Simulation summary

With PBE0-D3(BJ)//ωB97X-D3(BJ), we obtain for the gas-phase dissociative ionization e⁻ + SiMe2(iBu) → SiMe2 + iBu⁺ (rearranged) + 2 e⁻ (remark: not checked against measurements) an Eth (thermochemical, 0 K) of 9.13 eV.
Calculations on lanthanum interstitial in amorphous Si3N4 (charge state q = +1, electron chemical potential at midgap, average over the cells' most stable sites) with r2SCAN meta-GGA (remark: not checked against measurements; a learned potential made the glass; the guest binds to a flaw of the glass in some cells) yield an insertion energy relative to bulk La of -2.12 eV and a solution energy relative to a free La atom of -6.04 eV.
Calculations on an O vacancy near the interface of SiO2 on Si(001) (0.0 Å into the Si from interface 1, total charge +1, reaction: Si-H-Si → Si-Si + H on a nearby anion) with r²SCAN + transition-state theory with a kT/h prefactor (remark: one path at one site in one model; more than one step, with one saddle converged; not checked against measurements) yield a log10 kf (kf in s⁻¹, ZPE-corrected) at 125 °C of -4.5, a log10 kf (kf in s⁻¹, ZPE-corrected) at 400 °C of 2.8, a log10 k_−1 (k_−1 in s⁻¹, reverse step, ZPE-corrected) at 125 °C of 1.6 and a log10 k_−1 (k_−1 in s⁻¹, reverse step, ZPE-corrected) at 400 °C of 6.4.
Calculations on an In atom (bonded to 6 O at 2.13 to 2.24 Å) in amorphous indium gallium zinc oxide with an atomic ratio of In:Ga:Zn = 5:1:6 (quenched, defect-free, sample ID 2) with r2SCAN meta-GGA (remark: such values missed their lab check, which had only other elements; a learned potential made the glass) yield a C_Q (e²qQ/h) of ¹¹⁵In of 80 MHz and a ηQ of 0.88.
Calculations on a free-standing 0.84 nm thick (001) film of nickel monosilicide [Pnma] (12-atomic-layer slab, both surfaces Si-terminated, unrelaxed spacing of 0.59 Å to the subsurface Ni layer, ordered H adlayer (5.9 atoms/nm²) on the top surface, T = 300 K, transport along [010]) with r2SCAN meta-GGA (remark: not checked against measurements; for the clean film: a slightly lower magnetic state may exist) yield a ballistic conductance relative to the clean film along the same crystal direction of 0.801.
Calculations on the rupture of the Si–N linkage of Si(OH)3-N(SiH3)2, a molecular model of silicon nitride, by HF together with H3PO4 in aqueous medium (associative mechanism, 3 additional explicit waters, preformed etchant complex at 1 mol/L) with ωB97M-V/C-PCM//B3LYP-D4 (remark: this method missed its lab check; ωB97M-V's Si-N barriers are far below those from measured etch rates) yield an effective activation Gibbs energy at 25 °C (maximum rise above the lowest preceding minimum, reactants included) of 62.8 kJ mol⁻¹ and a log10 of the reaction rate per bond in 1/s from the Eyring equation at 25 °C with the preassociated etchant complex at 1 M of 1.8.
Calculations on a supported Mo_6 cluster on bare MgO(100) (minimum-energy piled-up or vertical arrangement) with r²SCAN+rVV10 yield a minimum intra-cluster Mo-Mo bond length of 2.19 Å, a minimum distance to surface O atoms of 2.11 Å, a net atomic charge summed over the cluster, Bader method of -0.12 e, a Σm_Hirshfeld over the cluster atoms (spin only) of 0.0 μB and an adhesion energy from a single-point free-cluster reference at the supported geometry (positive if bound) of 4.01 eV.
With RPBE, we obtain for the jump of one host Hf atom into a neighboring Hf vacancy in HfSi [Pnma] (3.38 Å jump with fractional vector 0.15, 0.5, 0.5) (remark: not checked against measurements) a saddle-point energy relative to the initial state of 3.79 eV.
Calculations on a single Li atom on unsupported graphene with a 5-7-7-5 Stone-Wales defect (relaxed adsorbed position, 72 atoms per periodic cell of the sheet) with r²SCAN+rVV10 yield a Φ (atom side) of 3.52 eV.
With r²SCAN+rVV10, we obtain for a free-standing (101) film of 5 cation layers cut from polar orthorhombic (Pmn21) HfO2 (indexed on a 3.4 × 5.1 × 3.8 Å cell, bare, faces named by its polarization as cut) (remark: not checked against measurements; the film left that phase as it relaxed, and what it became depends on the search) a cation interlayer distance d_1,2, counted from the positive polar face of 2.649 Å, a cation interlayer distance d_2,3, counted from the positive polar face of 2.649 Å, a cation interlayer distance d_3,4, counted from the positive polar face of 2.627 Å and a cation interlayer distance d_4,5, counted from the positive polar face of 2.718 Å.
With B2GP-PLYP-D3(BJ)//ωB97X-D3(BJ), we obtain for the gas-phase ion-pair dissociation e⁻ + GeCl3I → GeCl3⁺ + I⁻ + e⁻ (remark: not checked against measurements) an Eth (thermochemical, 0 K) of 8.11 eV.
Calculations on Mn-substituted Pbca ZrO2 (antipolar orthorhombic), Mn/(all cations) = 6.25%, compensating O vacancy site fraction = 3.12% (zero pressure, one Zr30Mn2O62 SQS) with HSE06 on r²SCAN+rVV10 geometries (remark: not checked against measurements) yield an E − E_Pca2_1 of -6.0 meV per formula unit.
With r²SCAN on r²SCAN+rVV10 geometries, we obtain for intact adsorbed Zr(NMe2)4 on Ru(0001) with 1 ML of H in fcc sites (adsorbate coverage of 0.99 per nm²) (remark: partly dissociated, with a bond stretched by over 18%; a bond of the surface opens) a work function (WF) of the surface with the adsorbed species of 3.72 eV.
Calculations on the gas-phase dissociation HfF3(OH) → HfF2(OH) + F with B2GP-PLYP-D3(BJ)//ωB97X-D3(BJ) (remark: not checked against measurements) yield a BDE at 0 K of 6.93 eV.
With r²SCAN with HSE06 band edges, we obtain for chromium incorporated on the gallium sublattice in gallium nitride (remark: this method missed its lab check) a minimum stable charge state of 0.00 e.
Calculations on a regular Al-O bond near the interface of Al2O3 on As-terminated In0.5Ga0.5As(001) (1.0 Å into the amorphous Al2O3 from interface 1, the upper As-terminated (001) face of In0.5Ga0.5As against Al2O3, total charge 0, reaction: Al-O + H2O → Al-OH + H-O) with HSE06 + transition-state theory with a kT/h prefactor (remark: one path at one site in one model; the bonds that change differ from those named; the reactants have a lower arrangement; not checked against measurements) yield a log10 kf (kf in s⁻¹, ZPE-corrected) at 125 °C of 1.8 and a log10 kf (kf in s⁻¹, ZPE-corrected) at 400 °C of 6.6.
With r2SCAN meta-GGA, we obtain for a free-standing 1.12 nm thick (10-10) film of molybdenum phosphide [P-6m2] (asymmetric slab of 8 atomic layers, ordered H adlayer (9.7 atoms/nm²) on the P-terminated top surface) a relaxed interlayer spacing d_1,2 (layers numbered from the top) of 1.096 Å, a relaxed interlayer spacing d_2,3 (layers numbered from the top) of 1.827 Å and a relaxed interlayer spacing d_3,4 (layers numbered from the top) of 0.911 Å.
With rev-vdW-DF2, we obtain for the band of the Si-Si stretch of SiH3 bonded to Si (mixed with the motion of the slab's own bonds; one mode per cell) at the reacting site after the step SiH4(g) → SiH3* + H* (at two neighbouring top atoms (bare Si and bare Si)) on otherwise H-passivated (111) surface of Si (cell area 1.2 nm²) (remark: the product may have lower forms) a harmonic wavenumber of 444 cm⁻¹.
With ωB97M-V without VV10//ωB97X-D3(BJ), we obtain for gaseous HNO3 (name: nitric acid) a net dipole moment of 2.38 D and a mean static electronic polarizability ⟨α⟩ of 3.81 Å^3.
Calculations on silicon incorporated on the molybdenum sublattice in molybdenite (molybdenum disulfide) [P63/mmc] with HSE06 hybrid DFT yield an ε(0/-1) − Ev of 0.30 eV, an Ec − ε(0/-1) of 1.15 eV, an ε(-1/-2) − Ev of 0.79 eV and an Ec − ε(-1/-2) of 0.66 eV.
Calculations on N(CH3)2* + N2H4* → HN(CH3)2* + NH2NH* on W(110) with r²SCAN+rVV10//rev-vdW-DF2 (remark: the same calculation in rev-vdW-DF2 missed its lab check) yield an activation energy Ea (reference: reactants adsorbed separately) of 0.61 eV.
Calculations on gaseous HfCl3(OiPr)⁺ (doublet, cation of: trichloro(isopropoxo)hafnium) with ωB97X-D3(BJ) yield a central atom–ligand distance d(Hf–Cl) of 2.289 Å, a R_Hf–O of 2.067 Å, a smallest ∠(Cl–Hf–Cl) of 113 °, a largest Cl–Hf–Cl bond angle of 114 °, a Cl-Hf-O bond angle (min.) of 101 ° and a ∠(Cl–Hf–O)_max of 109 °.
With optB86b-vdW on r²SCAN geometries, we obtain for copper incorporated on the aluminum sublattice in Ti2AlC [P63/mmc] (remark: not checked against measurements) an E_sol(Cu), μ_Cu = E_bulk(Cu), μ_Al = E_bulk(Al) of 1.45 eV.
Calculations on the TiF + H channel of gas-phase TiHF dissociation with CCSD(T)//ωB97X-D3(BJ) (remark: not checked against measurements) yield a BDE at 0 K of 2.89 eV.